formula  symmetry  system  functional  remark  result
Sn₃MgO₄  -  two-dimensional crystal, biaxially strained in plane by +1.5%  PET-OMat-S+D3(BJ) (machine-learned potential)  -  E(ε) − E(0) 4.206 meV per atom; mean in-plane 2D stress (positive = tensile) 1.166 N/m
Co₁₀B₄CTe  I422, #97  ε_biax = -3% in the (001) plane  GGA-PBE  doubtful  E(ε) − E(0) 20.76 meV per atom
TlLiNiF₄  I4mm, #107  -  GGA-PBEsol  -  largest atomic spin magnetic moment 1.678 Bohr magnetons
Ti₆GaPb  P6̄m2, #187  under uniaxial strain of +3% in the [112̄0] direction, other dimensions fixed  GGA-PBE  -  E(ε) − E(0) 6.775 meV per atom; longitudinal stress in uniaxial tension (+) or compression (−) 3.953 GPa
SbP₂  P2₁/m, #11  -  DFT-LDA  -  N(E) within ~0.2 eV of EF 0.385 states/eV per atom
GeSiO4  P-421m  -2.4% biaxial strain in the (100) plane  PET-OMat-S (machine-learned potential)  -  E(ε) − E(0) 15.54 meV per atom; mean in-plane stress σ∥ (positive = tensile) -12.55 GPa
In₃ScN₄  P3m1, #156  using the In₃AlN₄ cell parameters  DFT-LDA  -  effective mass of electrons 0.13 m_0
Ta₂W₃CN₄  Amm2, #38  -0.5% uniaxial strain parallel to [001]  r2SCAN meta-GGA  -  N(E) within ~0.2 eV of EF 0.321 states/eV per atom
Ga₃AsSb₂  Imm2, #44  -1.6% uniaxial strain parallel to [100]  GGA-PBE  -  distance from gallium to the furthest atom in its first coordination sphere 2.687 Å; mean transverse strain ε_trans 0.347 %
Y₂NP  R3̄m, #166  -1.6% uniaxial strain parallel to [11̄00]  PET-OMAD-S (machine-learned potential)  -  E(ε) − E(0) 2.285 meV per atom; longitudinal stress in uniaxial tension (+) or compression (−) -2.565 GPa
Na₂MgSn  P6₃/mmc, #194  +1% uniaxial strain parallel to [0001]  WC  -  lowest optical phonon frequency at Γ (imaginary shown as negative) 55.25 1/cm
MgCdZn₂S₄  P3m1, #156  ε_biax = +0.5% in the (0001) plane  HSE06@PBE  -  calculated minimum vertical band gap 2.901 eV